crystal  space group  functional  remark  E_f [eV per atom]
Hg3Mg2STe4  Cm, no. 8  PBEsol+D3(BJ)  doubtful: it includes the strain energy of another functional's geometry  -0.39
Pt5CoFe4  P4/mmm, no. 123  r²SCAN  doubtful: it includes the strain energy of another functional's geometry  -0.29
filled skutterudite Fe4NdAs12  -  PBE  -  -0.38
Ag2AuSn  F-43m  rSCAN  doubtful: it includes the strain energy of another functional's geometry  0.01
SnPbNb6  Pm-3, no. 200  PBE  -  -0.03
cubic SnCa2  -  PET-OMat-S (machine-learned potential)  -  -0.62
ZnSnS2  P4/mmm, no. 123  LDA  -  -0.11
Ge2NBr  Pmn21  LDA  -  -0.30